Calculated properties

LAK on r2SCAN geometries predicts that an O atom (bonded to 3 Ga; 3.92 Å from the defect) at an O vacancy (charge 0; the missing O was bonded to 3 In and 1 Ga; nearest metals In at 1.5 Å, In at 2.1 Å, Ga at 2.5 Å, In at 2.8 Å and Ga at 3.5 Å) in InGaZnO4 in the amorphous state (remark: such values missed their lab check; a learned potential made the glass) has a quadrupole coupling C_Q of ¹⁷O of 6.11 MHz.